Calculated properties

## SrCu2GeS2Se2 (C2)
PET-OMat-S (machine-learned potential) results
remark: without LO-TO splitting
top zone-centre optical mode: 371 cm⁻¹

## Rb3NbSeTe3 (R3m), (0001)-plane biaxial strain: +2.4%
DFT-LDA results
strain energy: 2.847 meV per atom
average in-plane normal stress (+ tensile, − compressive): 0.553 GPa

## NaGdSe2 (R-3m), -2.4% biaxial strain in the (0001) plane
r2SCAN meta-GGA results
volume: 25.3 Å³/atom

## LaPt4Al3 (R-3m)
HSE06 hybrid DFT results
elastic tensor component C33: 185.5 GPa
elastic tensor component C44: 60.92 GPa
Poisson's ratio (Voigt–Reuss–Hill average): 0.305
speed of sound (longitudinal, polycrystalline): 4.365 km/s
polycrystalline shear wave velocity: 2.313 km/s
Debye temperature Θ_D from the average sound velocity: 295.6 K

## In6As2Se3S (C2)
r2SCAN meta-GGA results
polycrystalline shear wave velocity: 2.223 km/s
Debye temperature Θ_D from the average sound velocity: 256.8 K

## AlRhF6 (R-3)
B3PW91 results
calculated E_g^dir: 4.528 eV

## barium iron tantalate (Fm-3m)
HISS results
remark: not the ground state
magnetic moment per atom: 0.50 μB per atom

## Zr2MgAl (Cmmm)
PBEsol+SOC results
remark: doubtful
Fermi-surface average of v_F: 3.119 10⁵ m/s